bilayer of α-In2Se3 (fourfold side up) on α-In2Se3 (fourfold side down) midway between AbBcA BaCcB and AbBcA CbAaC stacking, under a vertical pressure of 0.5 GPa, sites lettered from the bottom, anions in capitals / rev-vdW-DF2 (remark: not checked against measurements; a layer's own planes slip at some shifts, so it may keep its form only by symmetry; sensitive to the choice of valence shells) / energy (enthalpy) relative to AbBcA BaCcB stacking 30.08 meV per unit cell / distance from the top atomic plane of the lower layer to the bottom atomic plane of the upper layer 2.968 angstrom